DFT results

La0.5Y1.5BiO2 (I4/mmm, tetragonal), randomly substituted solid solution by r2SCAN meta-GGA => volume per atom 21.2 Å^3/atom
Mo3Ge0.25Ga0.75 (Pm-3n), random alloy by r2SCAN meta-GGA => volume per atom 15.1 Å^3/atom
Bi1.722In0.278Se3 (R-3m, rhombohedral), randomly substituted solid solution by r²SCAN+rVV10 => volume per atom 28.6 Å^3/atom
SrBi2O4 (C2/m, monoclinic) by r²SCAN+rVV10 => volume per atom 17.8 Å^3/atom
Mo5As4 (I4/m, tetragonal) by r2SCAN meta-GGA => volume per atom 16.9 Å^3/atom
Cu2Hg0.75Mn0.25SiS4 (Pmn21, orthorhombic), randomly substituted solid solution by r2SCAN meta-GGA => volume per atom 19.0 Å^3/atom
Tl3SnCl7 (Cm, monoclinic) by r²SCAN+rVV10 => volume per atom 31.3 Å^3/atom
Th3Au3Pb4 (I-43d, cubic) by r2SCAN meta-GGA => volume per atom 26.6 Å^3/atom
defect-spinel Al2S3 by r2SCAN meta-GGA => volume per atom 18.6 Å^3/atom
Pb0.875Ni0.125S (Fm-3m, cubic), randomly substituted solid solution by r²SCAN+rVV10 => volume per atom 25.4 Å^3/atom
V2.25Fe0.75Se4 (C2/m, monoclinic), randomly substituted solid solution by r2SCAN meta-GGA => volume per atom 19.4 Å^3/atom
Cu2ZnSn0.75Ge0.25S4 (I-4, tetragonal), randomly substituted solid solution by r2SCAN meta-GGA => volume per atom 19.5 Å^3/atom
Gd1.25Y0.75Ti2O7 (Fd-3m, cubic), randomly substituted solid solution by r2SCAN meta-GGA => volume per atom 11.9 Å^3/atom
Pt3Ge0.75Al0.25 (I4/mcm, tetragonal), randomly substituted solid solution by r2SCAN meta-GGA (remark: The cell didn't keep the structure that is given, since the atoms of one kind of site moved 0.17 Å together, so its values are those of a distorted form) => volume per atom 15.2 Å^3/atom
CdSn0.5Ge0.5As2 (I-42d, tetragonal), randomly substituted solid solution by r²SCAN+rVV10 => volume per atom 26.4 Å^3/atom
In0.25Ga0.75Se (R3m, rhombohedral), randomly substituted solid solution by r²SCAN+rVV10 => volume per atom 25.8 Å^3/atom